When K2BaBiH (P2/m) is calculated with DFT-HSE06, the computed widest gap near the Fermi level is 1.011 eV and the computed gap between filled and empty levels is 1.011 eV.

We ran DFT-r2SCAN on a Zr atom occupying an Ag lattice site (Zr_{Ag}) in chalcopyrite silver indium sulfide (1 in 10) (remark: doubtful: the moment doesn't fit the electron count, so bands are partly filled on this k-mesh) and found that its computed widest gap near the Fermi level is 0.790 eV and its computed gap between filled and empty levels is 0.000 eV. Experiment gives undoped AgInS2 (chalcopyrite, I-42d) a band gap of 1.9 eV (298 K, low-temperature form).